DFT results

When Ni4Sb (I4/m, No. 87) is calculated with r²SCAN, the Ni-3d N(EF) per eV per Ni atom is 0.82, the Sb-5s N(EF) per eV per Sb atom is 0.070 and the Sb-5p N(EF) per eV per Sb atom is 0.26. We ran r²SCAN+rVV10 on InPaTe4Tl2 (P2/m, No. 10) and found that its Tl-6s N(EF) per eV per Tl atom is 0.016, its Tl-6p N(EF) per eV per Tl atom is 0.074, its In-5s N(EF) per eV per In atom is 0.66, its In-5p N(EF) per eV per In atom is 0.022, its Pa-6d N(EF) per eV per Pa atom is 0.44 and its Pa-5f N(EF) per eV per Pa atom is 0.74.